DFT results

Calculations on FeCoB2 (iron cobalt boride) (space group P21/m, #11) (+0.75% uniaxial strain along [010]) with GGA-PBE yield a V/N of 7.9 Å3/atom.